Calculated properties

When EuAmZrTiO6 in F-43m is calculated with r2SCAN+U, the electrons per atom (filled shells, Eu 5d) is 0.8, the band centre from the Fermi level (filled shells, Eu 5d) is -5.49 eV, the electrons per atom (filled shells, Eu 4f) is 6.9, the band centre from the Fermi level (filled shells, Eu 4f) is -0.17 eV, the electrons per atom (filled shells, Am 6d) is 0.8 and the band centre from the Fermi level (filled shells, Am 6d) is -5.57 eV.
When MoTi2Hf in Immm is calculated with r2SCAN, the resistivity times mean free path along worst axis is 17.1 ×10⁻¹⁶ Ω m².
When K2BaUTe4 in P2/m is calculated with r2SCAN+rVV10, the hole mass (along b) is 0.49 m_e and the hole mass (along [101]) is 25 m_e.
We ran r2SCAN+rVV10 on TeCl3AsF6 in P2_1/c and found that its mean Bader basin volume (As) is 5.0 Å³, its mean Bader basin volume (Te) is 18.0 Å³, its mean Bader basin volume (Cl) is 30.4 Å³ and its mean Bader basin volume (F) is 14.9 Å³.